Computed values

compound  case  method  remark  ⁶⁷Zn C_Q [MHz]  ηQ
amorphous phase of In-Ga-Zn-O with 3:2:1 cation stoichiometry  Zn atom (bonded to 5 O at 1.96 to 2.20 Å), pristine structure from quench run 6  r²SCAN  such values missed their lab check; a learned potential made the glass  30.2  0.78